First-principles data

- Hg8S3Se4Te [P4/mmm]: MS2 (remark: doubtful: it includes the strain energy of another functional's geometry) enthalpy of formation -0.07 eV atom⁻¹
- RuCo3Ag [R3m], at 8 GPa: GGA-PBEsol V/N 12.0 A^3/atom